DFT results

Compound & Space group & Method & Bulk modulus B [GPa] \\
\hline
BiIn$_4$Te$_3$ (bismuth indium telluride) & I4/mmm, tetragonal & r2SCAN+rVV10 & 50 \\